Simulation summary

tetragonal barium calcium titanium oxide (BaCaTi₂O₆) (P4/mmm), +2% uniaxial strain along [001], other dimensions held by DFT (PBEsol) => electron effective mass 0.56 mₑ